Simulation summary

Compound, Symmetry, Case, Method, Remark, Result
bixbyite In2O3, Ia-3, "Te on O's site, net spin 1 μB at charge +1 and 0 μB at charge 0", r²SCAN, one charge is never the lowest (negative U); the host also self-traps holes; such values missed their lab check, emission FWHM at 0 K for hole capture in charge state 0 0.34 eV
vapor-phase SiF2 insertion into a bond of GeH4 producing GeH3SiHF2, -, -, ωB97X-D3(BJ), -, "entropy of activation at 298 K and 1 bar (singlet pathway, from separated reactants) -134.8 J/(mol K); ΔZPVE from the separated reactants to the singlet TS 3.1 kJ/mol"
amorphous In-Ga-Zn oxide (In:Ga:Zn = 3:2:1), -, "Ga atom (bonded to 4 O; 3.39 Å from the defect) at an O vacancy (charge 0; the missing O was bonded to 1 Ga and 3 Zn; nearest metals Zn at 1.6 Å, Ga at 1.7 Å, Zn at 2.3 Å, Zn at 2.5 Å and In at 3.2 Å)", r²SCAN, such values missed their lab check; a learned potential made the glass, ⁷¹Ga QCC (C_Q) 19.5 MHz; electric-field-gradient (EFG) asymmetry η 0.56
beta-gallia, C2/m, "F–Be complex (FO–BeGa), charge +1, spin 1/2, on the Ga site with 4 O at a mean 1.84 Å and the O site with 3 Ga at a mean 1.91 Å, about C1 symmetry, nucleus: Be with 3 O at 1.59 to 1.74 Å and 1 F at 1.71 Å, part of the defect, 1.74 Å from the atom with the most spin", r²SCAN on HSE06 geometries, -, isotropic part of the beryllium-9 hyperfine coupling tensor 2.63 MHz; ⁹Be dipolar HFC constant A_dip (A∥ = A_iso + 2A_dip) -1.05 MHz; C_Q(⁹Be) -0.87 MHz; net spin within the atom's Voronoi cell -0.006 electrons
a-GeO2, -, "reaction Ge-O + NH3 → Ge-NH2 + H-O of one molecule with one Ge-O bond, at one 1.76 Å bond picked as typical, with the attacked Ge bonded to O at 1.76, O at 1.76, O at 1.76 and O at 1.77 Å, and the leaving O to 2 Ge at an angle of 126° to the bond, with the molecule beside it, before it reacts", r²SCAN+rVV10, a learned potential made the glass; other bonds change too, interatomic distance from the attacked Ge center to the leaving-group O 1.77 Å; distance between the attacked Ge and the N of the molecule 4.02 Å; distance between the attacking molecule's nitrogen and the transferring hydrogen 1.03 Å; internuclear distance r from the migrating H to the leaving-group O 3.14 Å
ZnO, P63mc, "wurtzite structure, in uniaxial strain normal to (0001), lateral lattice held", r²SCAN, -, dilatation at 15% applied strain in tension 15.0 %; dilatation at 18% applied strain in tension 18.0 %
aluminium nitride (AlN), P6_3mc, "interstitial H at the threading screw (c-type) dislocation, b = [0001], u = [0001], lowest-energy core of those found, linear defect density 1/(10.0 Å)", HSE06 on r²SCAN geometries, the same calculation in r2SCAN missed its lab check in Si, binding energy to the dislocation (positive = attractive) at a Fermi level 1.8 eV above the VBM 2.36 eV; binding energy to the dislocation (positive = attractive) at a Fermi level 3.94 eV above the VBM 2.47 eV
diamond-cubic Ge, Fd-3m, "interstitial Zn, at the measured lattice, charge +1, spin 1/2, about Td symmetry, nucleus: Zn with 10 Ge at 2.56 to 2.88 Å, part of the defect and with the most spin", DD-PBE0 on HSE06 geometries, probably depends on the cell's size; the isotropic part lacks core polarization, ⁶⁷Zn isotropic hyperfine interaction A_iso 759 MHz; axial component (A∥ − A_iso)/2 of the ⁶⁷Zn hyperfine tensor 0.00 MHz
N2/Ru(0001) precovered with tmm at a density of 2.9 nm⁻², -, "1.02 nm² cell, tmm: trimethylenemethane", rev-vdW-DF2, this method missed its lab check on clean surfaces, ΔE_ads (negative for stable adsorption) -0.43 eV; weakening of adsorption relative to the clean surface (positive if weaker) 0.31 eV
elementary step Zr(CH3)2* → Zr(CH3)* + CH3* on the Al-terminated D0₂₃-ZrAl3(110) slab, -, -, RPBE//rev-vdW-DF2, the saddle has no imaginary mode on a rigid slab, "E_TS − E_IS, with the adsorbed reactant as initial state 0.80 eV"
"H-saturated Si(100)-2×1 (two H per dimer, one on each Si)", -, "reaction Si-H* + Al(acac)3 → Si-Al(acac)2* + Hacac (ligand exchange on a hydrogen-ended surface), 1.18 nm² surface cell", r²SCAN+rVV10, "its k-points omit Γ, so the gap may be too wide", "energy of the slab's highest occupied state with respect to vacuum prior to reaction -5.26 eV; slab ε_LUMO referenced to the vacuum level (before reaction) -3.56 eV; highest occupied orbital energy E_HOMO of the reacted slab (vacuum level at zero, any gaseous product desorbed) -3.98 eV; post-reaction slab LUMO (vs. vacuum, any volatile product removed) -2.29 eV"
fluorinated m-HfO2(001) with 7.6 bridging F/nm², -, "F atom (bonded to Mo; F-Mo 1.80 Å; one of 2 alike) of intact adsorbed MoF6, θ = 0.95 nm⁻²", HSE06 ΔSCF on r²SCAN+rVV10 geometries, "its lab check passed, but had no case like this; one of several forms of this termination; the surface is metastable, as it has a lower form; partly dissociated, with a bond stretched by over 18%; at best metastable, as a reacted form is lower; less sure, as electrons probably drifted into a level that the hole pulls down", "F 1s core ionization energy (relative to the vacuum level of the surface with no adsorbate, calibrated using one experimental peak) 692.07 eV"
amorphous gallium-zinc oxide (5:1 Ga:Zn), -, "O atom (of a hydroxyl; neighbours Ga at 1.90 Å (which has 4 O), Zn at 1.97 Å (4 O); H at 1.032 Å; 1.03 Å from the defect) at interstitial H (charge +1; as a hydroxyl; nearest metals Ga at 2.3 Å, Zn at 2.3 Å, Ga at 2.7 Å, Ga at 3.0 Å and Ga at 3.6 Å)", r²SCAN, such values missed their lab check; a learned potential made the glass, C_Q(¹⁷O) 5.93 MHz; electric-field-gradient (EFG) asymmetry η 0.19
LiF surface with (100) orientation, -, "reaction Li(en)* + F* → Li vacancy + LiF(en)(g) (en = ethylenediamine) at a top Li atom (originally bonded to 5 F), surface unit cell of 1.18 nm²", HSE06-D3(BJ)//r²SCAN+rVV10, not checked against measurements, etch product desorption energy 3.68 eV
2H-molybdenum(IV) sulfide, P6_3/mmc, "O–F complex (OS–FS), 2H polytype, at the measured lattice, charge +1, C3v symmetry, local vibrational mode: the highest of 3, shared by the defect's F and O", r²SCAN, -, harmonic ¹⁶O → ¹⁸O isotope shift for the defect O atom -24.0 cm^-1
α-cristobalite SiO2(101) with a single-silanol density of 4.9 nm⁻², -, "band of the Si-O stretch of OH bonded to Si (mixed with the motion of the slab's own bonds; the higher in wavenumber of 2 such; 2 modes per cell) at the reacting site after the step O-H* + HfCl4 → O-HfCl3* + HCl, 1.6 nm² supercell", GGA-PBEsol, the product may have lower forms, average length of the stretching bonds 1.623 Å
the gas-phase protolysis NbH3Cp2 + CH3OH → NbH2(CH3O)Cp2 + H2, -, -, ωB97M-V//ωB97X-D3(BJ), this method missed its lab check on activation energies, enthalpy of the singlet transition state relative to the separated reactants at 298 K 149.2 kJ/mol
reaction [Ag(C2H3N3)(H2O)2]⁺ + C2H3N3 ⇌ [Ag(C2H3N3)2]⁺ + 2 H2O in water, -, "ligand, in any protonation state: 1,2,4-triazole", ωB97M-V/SMD//B3LYP-D4 with no outer waters, this method missed its lab check; the method's mean absolute error on like measurements is 9.3 log units, common logarithm of the equilibrium binding constant at 25 °C 3.5; ΔG° of reaction at 25 °C -20.2 kJ/mol
rhenium (Re), P6_3/mmc, "free-standing 2.9 nm thick (0001) film, 13-monolayer film, J ∥ [1-100], 300 K", RPBE on rescaled r²SCAN geometries, not checked against measurements; a lower magnetic state may have been missed, Sharvin conductance per unit width 41.1 G₀/nm; ballistic conductance per unit cross-sectional area 1.09 ×10¹⁵ S/m²; (G_bal/A)/(G_bal/A)_bulk 0.988; conductivity normalised by its bulk value at the same constant τ 0.954
Ge4SeS3, P-1, "Ru in an interstitial position (Ru_i), ordered alloy", DD-RSH-CAM, a lower state may be missing; this method missed its lab check, max. stable charge state q 2 e; lowest stable defect charge state -2 e
Pd2Al3, P-3m1, "free-standing 1.03 nm diameter [10-10] nanowire, 38 atoms/cell, cell formula Al22Pd16", PBEsol on rescaled r²SCAN geometries, not checked against measurements, "E − E_bulk per atom (0 K, μ of excess atoms set to that of metallic Pd) 0.647 eV atom⁻¹; excess energy normalised by nominal surface area (T = 0 K, extra atoms referred to palladium metal) 1.68 J/m2"
wurtzite GaN, P63mc, "Be on Ga's site next to Ca on Ga's site, net spin 0 μB at charge 0 and 1 μB at charge -1", DD-r²SCAN, one vibration describes it poorly; from an extrapolated curve; such values missed their lab check, "Huang–Rhys factor in charge state 0, starting from the geometry of charge state -1 26; Huang–Rhys factor in charge state -1, starting from the geometry of charge state 0 64"
cubic Y2O3, Ia-3, "Ge on Y's site next to interstitial H, charge +2, on the Y site with 6 O at 2.25 to 2.33 Å", r²SCAN, such values missed their lab check, "O 1s binding energy shift relative to defect-free bulk in the initial-state approximation (single atom 1.1 Å from the defect centre) 1.86 eV; O 1s binding energy shift relative to defect-free bulk in the initial-state approximation (single atom 2.1 Å from the defect centre) 1.62 eV; O 1s binding energy shift relative to defect-free bulk in the initial-state approximation (single atom 2.3 Å from the defect centre) 1.60 eV; O 1s binding energy shift relative to defect-free bulk in the initial-state approximation (single atom 2.4 Å from the defect centre) 1.51 eV; O 1s binding energy shift relative to defect-free bulk in the initial-state approximation (single atom 3.5 Å from the defect centre) 0.69 eV; O 1s BE shift vs. the defect-free crystal in the initial-state approximation (single atom 3.8 Å from the defect centre, 3rd highest in value of 3 environments at this distance) 0.07 eV"
ZrSiO4, I41/amd, "P on Si's site, net spin 1 μB at charge -2 and 0 μB at charge -3, in a metastable form at charge -2", HSE, it has rearranged away from the named sites; one charge is never the lowest (negative U), (3−/2−) level relative to the valence band maximum 4.96 eV; (3−/2−) level's depth below the conduction band minimum 1.50 eV
iridium monosilicide (IrSi), Pnma, "Na-for-Ir substitution (NaIr), chemical potentials bounded by the elemental phases or spontaneous vacancy formation, competing compounds not considered", optB86b-vdW on r²SCAN geometries, not checked against measurements, "Na impurity formation energy in the Ir-rich limit, referenced to bulk Na 2.14 eV; Na impurity formation energy in the Si-rich limit, referenced to bulk Na 0.84 eV"
gaseous WO(OH)2F2, -, -, ωB97X-D3(BJ), -, μ_tot 3.15 D
amorphous In-Zn oxide (In:Zn = 1:5), -, "O atom (bonded to 2 In and 2 Zn; 2.80 Å from the defect) at an O vacancy holding two H (charge +2; as one H on metal and a hydroxyl; the missing O was bonded to 2 In and 2 Zn; nearest metals Zn at 1.9 Å, Zn at 1.9 Å, In at 2.6 Å, In at 2.9 Å and Zn at 3.3 Å)", LAK on r²SCAN geometries, such values missed their lab check; a learned potential made the glass, C_Q(¹⁷O) 2.60 MHz
SiH3SiHSiH3* on Co/Si-terminated CoSi(100) with Si* preadsorbed at 13.7 nm⁻², -, 1.17 nm² surface supercell, rev-vdW-DF2, -, net atoms-in-molecules (AIM) charge of the adsorbate 0.05 e; ΔWF on adsorption -0.03 eV; wavenumber of the stiffest harmonic adsorbate mode 2150 cm^-1
zinc-blende SiGe, -, "H–vacancy complex (H_i–Va_Si), ordered alloy, total magnetic moment 2 μB for q = -1 and 1 μB for q = -2", HISS + one-dimensional multiphonon theory with HSE06 coupling, "the spin is unsure; from an extrapolated curve; such values missed their lab check badly, and real capture can be far faster", "σ_n (direct multiphonon, 300 K, q = -1) 1.4e-16 cm²"
amorphous InGaZnO4 with 6.9 OH per nm², -, "band of the bend of OH bonded to Ga and In (the 2nd highest in wavenumber of 4 such; one mode per cell) at the reacting site before the step O-H* + MoO2Cl2 → O-MoO2Cl* + HCl, 1.2 nm² cell", rev-vdW-DF2, "such values missed their lab check in r2SCAN+rVV10; one small patch, and a learned potential made the glass", harmonic frequency 918 cm^-1
a-CaMgSi2O6, -, "reaction Ca-O + NH3 → Ca-NH2 + H-O of one molecule with one Ca-O bond, one Ca–O bond (2.38 Å, chosen for a low saddle-point energy), Ca under attack 5-fold coordinated by O, leaving O shared by 1 Si and 3 Ca at 112°, 118° and 136° to the bond", transition-state theory on r²SCAN+rVV10, not checked against measurements; a learned potential made the glass; other bonds change too; no tunnelling or back reaction, "log10 of the pre-exponential factor in s⁻¹ at 25 °C, including the zero-point contribution 14.1; log10 of the pre-exponential factor in s⁻¹ at 400 °C, including the zero-point contribution 13.7; log10 of the pre-exponential factor in s⁻¹ at 900 °C, including the zero-point contribution 13.7"
"Hf single atom + V_Te(top) + V_Te(bottom), same column, in free-standing 1H-MoTe2 monolayer", -, -, RPBE on r²SCAN+rVV10 geometries, "not checked against measurements; the saddle is unconfirmed; leaving the opening costs more; at its deepest site the atom has taken the place of one Mo, which it pushed off", through-plane migration barrier across the sheet from the deepest site 0.78 eV